Calculated properties

When MnZr2TiS6 (space group R3, No. 146) is calculated with r2SCAN, the avg. Bader charge (Mn) is 1.26 e, the avg. Bader charge (Zr) is 2.14 e, the avg. Bader charge (Ti) is 1.65 e and the avg. Bader charge (S) is -1.20 e.
When Zr2Cu2Sn (space group Cmmm, No. 65) is calculated with r2SCAN, the avg. Bader charge (Zr) is 1.34 e, the avg. Bader charge (Cu) is -0.90 e and the avg. Bader charge (Sn) is -0.89 e.
We ran r2SCAN+rVV10 on CuTaF6 (space group C2/m, No. 12) and found that its avg. Bader charge (Cu) is 0.90 e, its avg. Bader charge (Ta) is 3.26 e and its avg. Bader charge (F) is -0.69 e.
When TaNbGa2 (space group Pmc2_1, No. 26) is calculated with r2SCAN, the avg. Bader charge (Ta) is 0.88 e, the avg. Bader charge (Nb) is 0.89 e and the avg. Bader charge (Ga) is -0.88 e.
We ran r2SCAN on La4AuC (space group C2/c) and found that its avg. Bader charge (La) is 0.97 e, its avg. Bader charge (Au) is -1.89 e and its avg. Bader charge (C) is -1.97 e.
When AgZn2AlS4 (space group I-42m, No. 121) is calculated with r2SCAN, the avg. Bader charge (Ag) is 0.41 e, the avg. Bader charge (Zn) is 0.98 e, the avg. Bader charge (Al) is 2.35 e and the avg. Bader charge (S) is -1.18 e.
When CuGaF5 (space group Immm, No. 71) is calculated with r2SCAN+U, the avg. Bader charge (Cu) is 1.50 e, the avg. Bader charge (Ga) is 2.25 e and the avg. Bader charge (F) is -0.75 e.
We ran r2SCAN on SrRh2Ga5 (space group Immm, No. 71) and found that its avg. Bader charge (Sr) is 1.38 e, its avg. Bader charge (Rh) is -1.09 e and its avg. Bader charge (Ga) is 0.16 e.
We ran r2SCAN+rVV10 on K2Na3TlI6 (space group C2/m, No. 12) and found that its avg. Bader charge (K) is 0.82 e, its avg. Bader charge (Na) is 0.87 e, its avg. Bader charge (Tl) is 0.58 e and its avg. Bader charge (I) is -0.81 e.
When MnTi3Sb2(PO4)6 (space group P1) is calculated with r2SCAN+U, the avg. Bader charge (Mn) is 1.60 e, the avg. Bader charge (Ti) is 2.29 e, the avg. Bader charge (Sb) is 2.09 e, the avg. Bader charge (P) is 3.89 e and the avg. Bader charge (O) is -1.50 e.
We ran r2SCAN on BiTeO4F (space group C2/m, No. 12) and found that its avg. Bader charge (Bi) is 2.24 e, its avg. Bader charge (Te) is 3.21 e, its avg. Bader charge (O) is -1.17 e and its avg. Bader charge (F) is -0.75 e.
When NaW2O2Cl6 (space group Imm2) is calculated with r2SCAN+U+rVV10, the avg. Bader charge (Na) is 0.90 e, the avg. Bader charge (W) is 2.45 e, the avg. Bader charge (O) is -1.11 e and the avg. Bader charge (Cl) is -0.59 e.
We ran r2SCAN+rVV10 on P2Se (space group Pm, No. 6) and found that its avg. Bader charge (P) is 0.12 e and its avg. Bader charge (Se) is -0.24 e.
We ran r2SCAN+rVV10 on CsPbDyI6 (space group P312, No. 149) and found that its avg. Bader charge (Cs) is 0.84 e, its avg. Bader charge (Pb) is 1.03 e, its avg. Bader charge (Dy) is 1.91 e and its avg. Bader charge (I) is -0.63 e.
We ran r2SCAN on WIrP (space group Pnma, No. 62) and found that its avg. Bader charge (W) is 0.96 e, its avg. Bader charge (Ir) is -0.66 e and its avg. Bader charge (P) is -0.31 e.
When Heusler Ru2NbGa (space group Fm-3m) is calculated with r2SCAN, the avg. Bader charge (Ru) is -0.84 e, the avg. Bader charge (Nb) is 1.36 e and the avg. Bader charge (Ga) is 0.32 e.
We ran r2SCAN+U on K3Ni2Cl7 (space group I4/mmm) and found that its avg. Bader charge (K) is 0.88 e, its avg. Bader charge (Ni) is 1.19 e and its avg. Bader charge (Cl) is -0.72 e.
We ran r2SCAN on WCrP (space group Pnma) and found that its avg. Bader charge (W) is 0.69 e, its avg. Bader charge (Cr) is 0.67 e and its avg. Bader charge (P) is -1.36 e.
When Sr2Pt4InSb3 (space group P-4m2) is calculated with r2SCAN, the avg. Bader charge (Sr) is 1.45 e, the avg. Bader charge (Pt) is -1.10 e, the avg. Bader charge (In) is 0.58 e and the avg. Bader charge (Sb) is 0.31 e.
When Sr17Ge6N14 (space group P-1, No. 2) is calculated with r2SCAN, the avg. Bader charge (Sr) is 1.40 e, the avg. Bader charge (Ge) is 0.29 e and the avg. Bader charge (N) is -1.83 e.
When Li2LaPuSe4 (space group P2/m) is calculated with r2SCAN+rVV10, the avg. Bader charge (Li) is 0.91 e, the avg. Bader charge (La) is 1.82 e, the avg. Bader charge (Pu) is 1.72 e and the avg. Bader charge (Se) is -1.34 e.
When HgInTeI (space group P3m1) is calculated with r2SCAN+rVV10, the avg. Bader charge (Hg) is 0.10 e, the avg. Bader charge (In) is 0.77 e, the avg. Bader charge (Te) is -0.53 e and the avg. Bader charge (I) is -0.33 e.
We ran r2SCAN on LaMg3Ni2 (space group C2/m) and found that its avg. Bader charge (La) is 1.25 e, its avg. Bader charge (Mg) is 1.29 e and its avg. Bader charge (Ni) is -2.56 e.
We ran r2SCAN+rVV10 on C11H18BNO5 (space group P21) and found that its avg. Bader charge (C) is 0.12 e, its avg. Bader charge (H) is 0.23 e, its avg. Bader charge (B) is 2.30 e, its avg. Bader charge (O) is -1.35 e and its avg. Bader charge (N) is -1.10 e.
When Tl5AcTe4 (space group C2/m, No. 12) is calculated with r2SCAN+rVV10, the avg. Bader charge (Tl) is 0.40 e, the avg. Bader charge (Ac) is 1.88 e and the avg. Bader charge (Te) is -0.97 e.
We ran r2SCAN on Sr2CuZnO2Se2 (space group P3m1, No. 156) and found that its avg. Bader charge (Sr) is 1.56 e, its avg. Bader charge (Cu) is 0.64 e, its avg. Bader charge (Zn) is 0.93 e, its avg. Bader charge (O) is -1.38 e and its avg. Bader charge (Se) is -0.97 e.
When LuRuH4 (space group Ama2, No. 40) is calculated with r2SCAN, the avg. Bader charge (Lu) is 1.92 e, the avg. Bader charge (Ru) is -0.18 e and the avg. Bader charge (H) is -0.43 e.
When InTe (space group P6_3/mmc, No. 194) is calculated with r2SCAN+rVV10, the avg. Bader charge (In) is 0.57 e and the avg. Bader charge (Te) is -0.57 e.
When Hf2Ni3Al5 (space group Cmc2_1, No. 36) is calculated with r2SCAN, the avg. Bader charge (Hf) is 1.44 e, the avg. Bader charge (Ni) is -3.12 e and the avg. Bader charge (Al) is 1.30 e.
When Ba2CuGa5 (space group Cmcm, No. 63) is calculated with r2SCAN, the avg. Bader charge (Ba) is 1.24 e, the avg. Bader charge (Cu) is -0.47 e and the avg. Bader charge (Ga) is -0.40 e.
We ran r2SCAN on Li10Zn4O9 (space group P4_2/nmc, No. 137) and found that its avg. Bader charge (Li) is 0.88 e, its avg. Bader charge (Zn) is 1.22 e and its avg. Bader charge (O) is -1.52 e.
We ran r2SCAN on Cu15Al4Ge (space group P4/mmm, No. 123) and found that its avg. Bader charge (Cu) is -0.42 e, its avg. Bader charge (Al) is 1.61 e and its avg. Bader charge (Ge) is -0.13 e.